[ωB97X-D3(BJ)] the reactant complex of the gas-phase reaction MoH2Cp2 + Si(OH)(OSiH3)3 → MoH(OSi(OSiH3)3)Cp2 + H2, singlet; second reactant: a molecular model of a lone silanol; surface modeled: silica: entropy at 298 K and 1 bar relative to the separated reactants = -193.0 J/(mol K), total Hirshfeld charge on the first reactant's atoms = 0.14 e
[ωB97X-D3(BJ)] gas-phase MoF6···AlI3 adduct formed prior to ligand exchange to MoF5I and AlFI2, singlet: entropy at 298 K and 1 bar relative to the separated reactants = -146.5 J/(mol K), total Hirshfeld charge on the first reactant's atoms = 0.25 e
[ωB97X-D3(BJ)] ligand-exchange intermediate for NbCl5(g) + Al(C2H5)3(g) → Nb(C2H5)Cl4(g) + Al(C2H5)2Cl(g), singlet, with both the old and the new bonds: entropy at 298 K and 1 bar relative to the separated reactants = -203.7 J/(mol K), Nb-H distance (additional bond between the two reactants) = 2.17 Å, Nb-H Mayer bond order (additional bond between the two reactants) = 0.15, total Hirshfeld charge on the first reactant's atoms = 0.05 e
[ωB97X-D3(BJ)] product complex of the gas-phase silylation Ru(EtCp)(dmpd) + SiH4 → Ru(SiH3)(dmpd) + EtCpH, singlet; EtCpH: 1-ethylcyclopentadiene, dmpd: 2,4-dimethylpentadienyl: entropy at 298 K and 1 bar relative to the separated reactants = -166.3 J/(mol K), C-Si distance (additional bond between the two reactants) = 2.72 Å, C-Si Mayer bond order (additional bond between the two reactants) = 0.14, total Hirshfeld charge on the first reactant's atoms = 0.15 e
[ωB97X-D3(BJ)] reactant complex of the gas-phase ligand exchange Rh(C2H4)2(acac) + BH3 → RhH(C2H4)2 + BH2OC(CH3)(CHC(CH3)(O)), singlet; acac: acetylacetonate: entropy at 298 K and 1 bar relative to the separated reactants = -148.7 J/(mol K), C-B distance (additional bond between the two reactants) = 1.74 Å, C-B Mayer bond order (additional bond between the two reactants) = 0.66, total Hirshfeld charge on the first reactant's atoms = 0.39 e
[ωB97X-D3(BJ)] post-abstraction complex for TiF4 + H → TiF3 + HF (gas phase), doublet: entropy at 298 K and 1 bar relative to the separated reactants = -68.8 J/(mol K), F-H distance (additional bond between the two reactants) = 1.37 Å, F-H Mayer bond order (additional bond between the two reactants) = 0.25, total Hirshfeld charge on the first reactant's atoms = -0.18 e, net spin population on the first reactant's atoms = 0.99
[ωB97X-D3(BJ)] reactant complex of the gas-phase abstraction Ru(C6H6)(chd) + H → Ru(cyclo[CH2CHCHCHCHCH])(C6H6) + H2, doublet; chd: 1,3-cyclohexadiene: entropy at 298 K and 1 bar relative to the separated reactants = -89.3 J/(mol K), Ru-H distance (additional bond between the two reactants) = 1.61 Å, Ru-H Mayer bond order (additional bond between the two reactants) = 0.88, total Hirshfeld charge on the first reactant's atoms = 0.13 e, net spin population on the first reactant's atoms = 0.97
[ωB97X-D3(BJ)] precursor complex for the gas-phase AlH(CH3)2 + SiH2 → Al(SiH3)(CH3)2 insertion, singlet: entropy at 298 K and 1 bar relative to the separated reactants = -170.7 J/(mol K), Al-H distance (additional bond between the two reactants) = 1.77 Å, Al-H Mayer bond order (additional bond between the two reactants) = 0.39, C-Si distance (additional bond between the two reactants) = 2.04 Å, C-Si Mayer bond order (additional bond between the two reactants) = 0.78, total Hirshfeld charge on the first reactant's atoms = 0.10 e
[ωB97X-D3(BJ)] reactant complex of the gas-phase ligand exchange MoO2Cl2 + Al(N(CH3)2)3 → MoO2(N(CH3)2)Cl + Al(N(CH3)2)2Cl, singlet: entropy at 298 K and 1 bar relative to the separated reactants = -196.1 J/(mol K), O-Al distance (additional bond between the two reactants) = 1.86 Å, O-Al Mayer bond order (additional bond between the two reactants) = 0.64, total Hirshfeld charge on the first reactant's atoms = -0.07 e
[ωB97X-D3(BJ)] the product complex of the gas-phase ligand exchange TaF5 + Al(N(CH3)2)3 → Ta(N(CH3)2)F4 + Al(N(CH3)2)2F, singlet: entropy at 298 K and 1 bar relative to the separated reactants = -201.8 J/(mol K), Ta-N distance (additional bond between the two reactants) = 2.19 Å, Ta-N Mayer bond order (additional bond between the two reactants) = 0.67, total Hirshfeld charge on the first reactant's atoms = -0.26 e
[ωB97X-D3(BJ)] the product complex of the gas-phase protolysis WH2Cp2 + N2H4 → WH2(NH2NH)Cp + CpH, singlet: entropy at 298 K and 1 bar relative to the separated reactants = -179.5 J/(mol K), total Hirshfeld charge on the first reactant's atoms = -0.05 e
[ωB97X-D3(BJ)] reactant complex of the gas-phase ligand exchange Cu(acac)2 + SiH2Cl2 → Cu(acac)Cl + SiH2ClOC(CH3)(CHC(CH3)(O)), doublet; acac: acetylacetonate: entropy at 298 K and 1 bar relative to the separated reactants = -149.6 J/(mol K), total Hirshfeld charge on the first reactant's atoms = 0.02 e, net spin population on the first reactant's atoms = 1.00